DFT results

Crystal, Case, Functional, Born effective charge Z* of Tb (average) [e], Born effective charge Z* of Zr (average) [e], Born effective charge Z* of O (average) [e]
"ZrO₂ in the tetragonal P42/nmc structure with Tb replacing 6.25% of the cations, charge-balanced by vacancies on 1.56% of the O sites", "zero stress, one Zr₃₀Tb₂O₆₃ special quasirandom structure (SQS)", r2SCAN+rVV10, 4.05, 5.43, -2.71